Simulation summary

rhombohedral lanthanum cobalt manganite(11-20) (slab thickness = 5.5 Å) was studied in DFT (PBEsol), where its calculated energy band gap equals 0.00 eV.